DFT results

With HSE06, we obtain for Si on As's site next to a vacancy of As in zinc-blende GaAs [F-43m] (charge -1, spin 1/2, about C1 symmetry, nucleus: As with 4 Ga at 2.45 to 2.49 Å, 2.49 Å from the atom with the most spin) (remark: this charge is never the stable one; the isotropic part lacks core polarization; in a test radical the isotropic part was over 25% off the all-electron value) an isotropic hyperfine coupling to arsenic-75 of 128 MHz and a ⁷⁵As anisotropic hyperfine constant b (A∥ = a + 2b) of 16.8 MHz.